compound	space group	theory	result
SrCuNiF6	C2	r2SCAN+U	average QTAIM charge of Sr 1.76 e; average QTAIM charge of Cu 1.44 e; average QTAIM charge of Ni 1.49 e; average QTAIM charge of F -0.78 e
In3RbBr6	P2_1/c, #14	r2SCAN+rVV10	average QTAIM charge of Rb 0.85 e; average QTAIM charge of In 1.00 e; average QTAIM charge of Br -0.64 e
bismuth magnesium titanate (Bi2MgTiO6)	R3, #146	r²SCAN	average QTAIM charge of Bi 1.94 e; average QTAIM charge of Mg 1.76 e; average QTAIM charge of Ti 2.31 e; average QTAIM charge of O -1.33 e
Al3CoY8	P6_3mc, #186	r²SCAN	average QTAIM charge of Y 1.24 e; average QTAIM charge of Co -2.93 e; average QTAIM charge of Al -2.34 e
AlLaBa2Se5	Cmc2_1, #36	r2SCAN+rVV10	average QTAIM charge of Ba 1.46 e; average QTAIM charge of La 1.83 e; average QTAIM charge of Al 2.17 e; average QTAIM charge of Se -1.38 e
SnAu7	C2/m, #12	r²SCAN	average QTAIM charge of Au -0.13 e; average QTAIM charge of Sn 0.88 e
Sc3As2Te	P6_3/mmc, #194	r²SCAN	average QTAIM charge of Sc 1.63 e; average QTAIM charge of As -1.80 e; average QTAIM charge of Te -1.30 e
CaSbO2At	Cmcm, #63	r²SCAN	average QTAIM charge of Ca 1.59 e; average QTAIM charge of Sb 1.85 e; average QTAIM charge of O -1.37 e; average QTAIM charge of At -0.71 e